{"compound": "Hf5Ge3", "space_group": "P63/mcm, hexagonal", "method": "DFT (r2SCAN)", "α_V/3 at 100 K [ppm/K]": 5.7, "α_V/3 at 200 K [ppm/K]": 7.4, "α_V/3 at 300 K [ppm/K]": 7.8, "α_V/3 at 400 K [ppm/K]": 8.0, "α_V/3 at 500 K [ppm/K]": 8.1, "α_V/3 at 700 K [ppm/K]": 8.2}
{"compound": "6H-zinc sulfide", "space_group": "P63mc, hexagonal", "method": "DFT (r2SCAN)", "α_V/3 at 1000 K [ppm/K]": 8.3, "α_V/3 at 1300 K [ppm/K]": 8.3}
{"compound": "1T-titanium disulfide", "method": "r²SCAN+rVV10", "α_V/3 at 100 K [ppm/K]": 14.9, "α_V/3 at 200 K [ppm/K]": 19.4, "α_V/3 at 300 K [ppm/K]": 21.0, "α_V/3 at 400 K [ppm/K]": 21.0, "α_V/3 at 500 K [ppm/K]": 21.0, "expt.": "linear thermal expansion coefficient = 19.4 10⁻⁶/K (C6, along c, 298 K, Ti1+xS2, x near 0)"}
{"compound": "In7GaO12", "space_group": "C2/c, monoclinic", "method": "DFT (r2SCAN)", "α_V/3 at 1000 K [ppm/K]": 8.8, "α_V/3 at 1300 K [ppm/K]": 8.9}
{"compound": "cobalt digermanide (CoGe2)", "space_group": "Cmce, orthorhombic", "method": "DFT (r2SCAN)", "α_V/3 at 100 K [ppm/K]": 7.7, "α_V/3 at 200 K [ppm/K]": 11.6, "α_V/3 at 300 K [ppm/K]": 12.7, "α_V/3 at 400 K [ppm/K]": 13.1, "α_V/3 at 500 K [ppm/K]": 13.4, "α_V/3 at 700 K [ppm/K]": 13.6}
{"compound": "luzonite-type InGa3P4", "space_group": "P-43m", "method": "DFT (r2SCAN)", "α_V/3 at 100 K [ppm/K]": 1.6, "α_V/3 at 200 K [ppm/K]": 4.3, "α_V/3 at 300 K [ppm/K]": 5.4, "α_V/3 at 400 K [ppm/K]": 5.9, "α_V/3 at 500 K [ppm/K]": 6.1, "α_V/3 at 700 K [ppm/K]": 6.3}
{"compound": "L12-ordered Mn3Ir", "method": "DFT (r2SCAN)", "α_V/3 at 1000 K [ppm/K]": 11.8, "α_V/3 at 1300 K [ppm/K]": 11.9}
{"compound": "C54 TiSi2", "space_group": "Fddd", "method": "DFT (r2SCAN)", "α_V/3 at 100 K [ppm/K]": 3.5, "α_V/3 at 200 K [ppm/K]": 8.0, "α_V/3 at 300 K [ppm/K]": 9.6, "α_V/3 at 400 K [ppm/K]": 10.2, "α_V/3 at 500 K [ppm/K]": 10.6, "α_V/3 at 700 K [ppm/K]": 10.9, "expt.": "linear thermal expansion coefficient = 10.5 10⁻⁶/K (mean coefficient)"}